Simulation summary

With ωB97X-D3(BJ), we obtain for gaseous GeMe3(OSiH3)⁺ (doublet, cation of: trimethyl(siloxy)germane) a minimum center–ligand bond length r(Ge–C) of 1.914 Å, a longest centre–ligand distance r$_{max}$(Ge–C) of 2.288 Å, a distance between the germanium and oxygen atoms of 1.722 Å, a smallest angle subtended at germanium by two bonded carbon atoms of 100 deg, a largest carbon–germanium–carbon bond angle of 126 deg and a smallest C–Ge–O valence angle of 95 deg.
With HSE06, we obtain for Nb on Zr's site in monoclinic ZrO2 (P21/c) (in its lowest form at each charge) (remark: the supercell may bias an open shell's anisotropy; not checked against measurements) a lowest principal value of the force dipole tensor at defect charge q = -1, Fermi level at the top of the valence band (positive when it dilates the crystal) of -2.2 eV, a middle eigenvalue of the elastic dipole tensor, charge state -1, E$_F$ at the valence band maximum (positive for lattice expansion) of 0.0 eV and a maximum principal elastic dipole, charge -1, E$_F$ − E$_{VBM}$ = 0 (positive for expansion) of 4.2 eV.
Calculations on 1,3-dimethylimidazol-2-ylidene adsorbed on bare Ru(0001) surface (1.01 nm² supercell) with rev-vdW-DF2//r2SCAN+rVV10 (remark: this method missed its lab check on desorption) yield an adsorption energy for molecular (undissociated) adsorption, negative if favorable of -2.76 eV.
Calculations on PtCl2 adspecies on the Si-terminated (011) surface of PtSi (cell axes b < a < c) with RPBE//rev-vdW-DF2 (remark: the same calculation in rev-vdW-DF2 missed its lab check) yield a chemisorption or physisorption energy (negative if bound) of -3.56 eV and a formation energy (reference species: Pt(s), HCl(g), H$_2$(g)) of -1.40 eV.
Calculations on the gas-phase dissociative ionization e⁻ + HONO → N(OH) + O⁺ + 2 e⁻ (parent molecule: nitrous acid) with PBE0-D3(BJ)//ωB97X-D3(BJ) yield a thermodynamic threshold (T = 0 K) of 19.17 eV.
Calculations on Al(CH$_3$CH(CH$_2$)CH$_3$)2(acac)(ads) on IrAl(110) (Al/Ir termination) (acac: acetylacetonate) with detailed balance with unit sticking on optB88-vdW//rev-vdW-DF2 (remark: the same calculation in rev-vdW-DF2 missed its lab check on binding energies) yield a base-10 logarithm of the desorption rate constant in s⁻¹ at 200 °C of 0.5, a base-10 logarithm of the desorption rate constant in s⁻¹ at 300 °C of 4.3 and a base-10 logarithm of the desorption rate constant in s⁻¹ at 400 °C of 6.9.
With ωB97M-V//ωB97X-D3(BJ), we obtain for the gas-phase protolysis SiH3N(CH3)2 + N2H4 → SiH2(N(CH3)2)(NHNH2) + H2 (remark: this method missed its lab check on activation energies) an activation enthalpy ΔH‡ at 298 K for the singlet pathway from isolated reactants of 131.0 kJ mol⁻¹.
With transition-state theory on r2SCAN+rVV10 (no better than guessing on published processes), we obtain for the initial uptake of HfCl4 after the inhibitor N,N-dimethylaniline (100 Pa; a layer with a one-molecule gap in each cell wherever it stays) on bare W(110) versus amorphous SiO2 with 4.1 OH per nm² (precursor at 10 Pa) (remark: this method missed its lab check on sticking probabilities; first steps on ideal surfaces, not a film's selectivity; one patch of a glass that a learned potential made; the slab has a lower form; this approach missed its lab check on selectivity; uptake on W(110) may be too high) a log10(R_W(110)/R_SiO$_2$) for uptake at 150 °C of 0.0, a log10(R_W(110)/R_SiO$_2$) for uptake at 250 °C of 0.0 and a log10(R_W(110)/R_SiO$_2$) for uptake at 350 °C of 0.0.